Simulation summary

| formula | space group | case | functional | largest lasting moment of a d shell in the paramagnet [μB] | largest instantaneous moment of a d shell [μB] | mass enhancement of the quasiparticles |
|---|---|---|---|---|---|---|
| C11b Cr₂Al | #139 | -2% strain applied along the [100] axis | PBEsol+DMFT | 0.266 | 1.940 | 1.315 |
| Ru₃Si | #225 | at the lattice parameters of Fe₃Si | PBEsol+DMFT | 0.399 | 1.541 | 1.319 |